Calculated properties

At the r2SCAN on HSE06 geometries level, a V_Si center in 4H-SiC (P6_3mc) (4H polytype, charge -1, spin 3/2, on the hexagonal site of Si, about C3v symmetry, nucleus: C with 3 Si at 1.83 Å, with the most spin, mean of 4 alike) (remark: in a test radical the isotropic part was over 25% off the all-electron value) shows a ¹³C Fermi contact term a of 58.0 MHz and a ¹³C anisotropic hyperfine parameter b (A∥ = a + 2b) of 17.9 MHz. At the r2SCAN on HSE06 geometries level, a F_C center in C (Fd-3m) (charge 0, spin 3/2, about C3v symmetry, nucleus: C with 4 C at 1.54 to 1.55 Å, 2.53 Å from the atom with the most spin, mean of 3 alike) (remark: a state with opposed spins is lower; not HSE06's ground state; in a test radical the isotropic part was over 25% off the all-electron value) shows a ¹³C Fermi contact term a of 5.56 MHz and a ¹³C anisotropic hyperfine parameter b (A∥ = a + 2b) of -0.40 MHz.